Simulation summary

At the DFT-HSE06 level, a (110) slab of intermetallic Y₃Cu (No. 123) (12.2-Å-thick slab) (remark: doubtful: it includes the strain energy of another functional's geometry) shows a surface energy σ of 0.97 J/m².
At the DFT-r2SCAN level, Fe3RuGa2 (P1) shows a calculated E_gap of 0.00 eV.
At the DFT-r2SCAN level, the (0001) surface of RhCo3 (P63/mmc) (8.1 Å film) shows a surface energy σ of 2.08 J/m².
At the DFT-PBEsol level, intermetallic W₂Co₃Cu₃ (No. 155) shows an E_f of 0.15 eV per atom.
At the vdW-DF-C09 level, Zn₂CaCs₂SeS₃ (No. 8) shows a V/N of 25.8 Å3/atom.
At the PET-OMAD-S (machine-learned potential) level, a neutral Te antisite on the Y site in YTe₂ (yttrium telluride) (No. 129) (Y-rich environment, 24 atoms per supercell) (remark: doubtful: the cell's symmetry or starting geometry may have kept it from a lower structure) shows an energy of formation of 6.51 eV.
According to PET-OMat-S (machine-learned potential), substitutional Ag on the Sn site in SnTi₃O₇ (tin titanium oxide) (No. 11) (1 in every 4 substituted) has an energy of substitution of 2.01 eV.
At the MACE-MPA-0 (machine-learned potential) level, S substituting for P in chalcopyrite ZnSnP2 (I-42d) (1 in 16) shows an energy of substitution of -0.57 eV.